Computed values

BaPd in P63/mmc / MACE-MPA-0 (machine-learned potential) (remark: without LO-TO splitting) / highest Γ-point phonon frequency: 135 cm⁻¹
Cs2SrS2O8 in R-3m / MACE-MPA-0 (machine-learned potential) (remark: without LO-TO splitting) / highest Γ-point phonon frequency: 1086 cm⁻¹
Ir2Pt in Immm, in the unit cell of Ir2Ni / SevenNet-l3i5 (machine-learned potential) (remark: without LO-TO splitting) / highest Γ-point phonon frequency: 207 cm⁻¹
CdZn4S3Te2 in R3m, P = 1 GPa / HSE06 hybrid DFT (remark: without LO-TO splitting) / highest Γ-point phonon frequency: 337 cm⁻¹